Computed values

compound  symmetry  functional  remark  In4AlAs3Sb2–In4AlN3Sb2 mixing energy (Cm endmembers as reference) [meV per atom]
AlAsIn4N2Sb2  #8  HSE06  doubtful: it includes the strain energy of another functional's geometry  67.01